Simulation summary

## amorphous In-Zn oxide (In:Zn = 1:1), O atom (bonded to 2 In and 2 Zn; 2.83 Å from the defect) at interstitial H (charge +1; as a hydroxyl; nearest metals In at 2.6 Å, In at 2.7 Å, In at 2.8 Å, Zn at 3.0 Å and In at 3.1 Å)
r2SCAN results
remark: not checked against measurements; a learned potential made the glass; without the cell's charged background, about 0.2 eV higher per unit of positive charge; with the core hole its sign may differ
initial-state contribution to the O 1s binding energy shift from the average over O atoms in the defect-free film: 0.25 eV
initial-state chemical shift of the O 1s XPS binding energy from the same atom's defect-free value: -0.01 eV

## cubic carbon [Fd3̄m], Ag_C center, charge -1, spin 1, about C3v symmetry, nucleus: C with 4 C at 1.52 to 1.55 Å, 3.93 Å from the atom with the most spin, mean of 6 alike
r²SCAN on HSE06 geometries results
remark: in a test radical the isotropic part was over 25% off the all-electron value
isotropic ¹³C hyperfine coupling constant: 19.2 MHz
¹³C anisotropic hyperfine parameter b (A∥ = a + 2b): 1.97 MHz

## Ca-substituted wurtzite Zn₀.₆₇Mg₀.₃₃O (16.7% cation-site substitution), stress-free, one quasi-random Zn24Mg16Ca8O48 cell
r2SCAN results
remark: the same calculation in r2SCAN+rVV10 missed its lab check
basal-plane high-frequency permittivity ε∞,11, 3 ∥ c: 3.48
high-frequency dielectric constant parallel to the c axis: 3.53

## wurtzite-type GaN with magnesium substituted on 16.7% and germanium on 16.7% of the cation sites, stress-free, one quasi-random Ga32Mg8Ge8N48 cell, uniform polarization reversal through the layered hexagonal structure
r²SCAN+rVV10 results
remark: this method missed its lab check; real films switch at far lower fields
intrinsic Ec from the steepest slope of the path (forward): 40.2 MV/cm
backward-switching intrinsic Ec, from the steepest gradient of the energy–polarization path: 40.5 MV/cm